Simulation summary

WMo2Si6 (C222), (001) surface, 13.2 Å film
functional: PBEsol
work function: 4.3 eV

RuCuAl2 (P4/mmm), (110) surface, 6.4 Å film
functional: PBE
work function: 4.7 eV

CoCuAl (F-43m), (110) surface, 5.8 Å film
functional: LDA
work function: 4.9 eV

TlIn (R-3m), (10-10) surface, 6.0 Å film
functional: PBE
work function: 3.9 eV

B1 YSb, (110)-oriented surface, 8.7 Å thin film
functional: r2SCAN
work function: 4.0 eV

trigonal hafnium niobium nitride HfNbN$_{2}$ (P$\bar{3}$m1, #164), (11$\bar{2}$0)-oriented surface, 4.5 Å thin film
functional: LDA
work function: 4.1 eV

cubic molybdenum cobalt silicide MoCoSi (F$\bar{4}$3m, #216), (110)-oriented surface, 3.9 Å thin film
functional: PBEsol
work function: 4.7 eV

tetragonal hafnium nickel silicide HfNi$_{2}$Si$_{2}$ (I4/mmm, #139), (100)-oriented surface, 5.6 Å thin film
functional: PBE
work function: 4.6 eV